Simulation summary

Q: What does MACE-MPA-0 (machine-learned potential) give for NOZn2Zr4 (Amm2)?
A: The formation energy per atom is -1.23 eV per atom.

Task: estimate the DFT-LDA result for Ge4VW (C2/m) (remark: doubtful: it includes the strain energy of another functional's geometry).
Answer: formation energy per atom -0.13 eV per atom

Task: estimate the r²SCAN+SOC result for BiGeSc2Te2Y2 (P2/m).
Answer: formation energy per atom -1.24 eV per atom

Q: What does HSE06 hybrid DFT give for In2LaYZn2 (P-3m1) (remark: doubtful: it includes the strain energy of another functional's geometry)?
A: The formation energy per atom is -0.57 eV per atom.

Q: What does rev-vdW-DF2 give for Rh8W (I4/mmm) (remark: doubtful: it includes the strain energy of another functional's geometry)?
A: The formation energy per atom is -0.13 eV per atom.

Task: estimate the r²SCAN+rVV10 result for wolframite-type GaO4Ta (P2/c).
Answer: formation energy per atom -2.75 eV per atom

Task: estimate the vdW-DF3-opt2 result for Al2CaZn4 (I4/mmm) (remark: doubtful: it includes the strain energy of another functional's geometry).
Answer: formation energy per atom -0.16 eV per atom

Q: What does BEEF-vdW give for Ag5Mg5Sr2 (Pmmm)?
A: The formation energy per atom is -0.22 eV per atom.